At the HSE06 level, the Cu–La complex (Cu_i–La_Hf) in monoclinic hafnium oxide (total magnetic moment 1 μB for q = -1 and 0 μB for q = -2) (remark: one charge is never the lowest (negative U); such energies were too low in their lab check) shows a Franck-Condon photoionization energy for electron release from charge -2 of 1.90 eV.

At the DD-r2SCAN level, the Cl–C complex (Cl_C–C_Si) in 4H-silicon carbide (hexagonal C site plus cubic (k) Si site, M(q = 0) = 1 μ_B, M(q = -1) = 0 μ_B) (remark: the same atoms are lower as another defect; depends on the cell's size; such values missed their lab check) shows a Franck-Condon photoionization energy for electron release from charge -1 of 1.00 eV and a vertical emission energy for radiative hole capture at charge state -1 of 2.50 eV.

According to r2SCAN, C incorporated on the O sublattice (C_O) in A-type lanthanum oxide (overall spin moment 1 μB when the defect charge is +5, 0 μB when it is +4, metastable arrangement when it is +5) (remark: it has rearranged away from the named sites; one charge is never the lowest (negative U); an unsure charge correction; one charge would lose its carrier to a band; the host also self-traps holes; such energies were too low in their lab check) has an E_opt (vertical), hole photoionization to the valence band from charge +5 of 1.42 eV.

According to HISS, the H–vacancy complex (H_i–Vac_O) in ordered Hf0.5Zr0.5O2 (Pc) (at an O site coordinated by 1 Hf and 2 Zr (mean distance 2.11 Å), magnetic moment 0 μB in charge state -1 and 1 μB in charge state -2, metastable configuration in charge state -1) (remark: such values missed their lab check) has a Franck-Condon photoionization energy for electron release from charge -2 of 1.76 eV.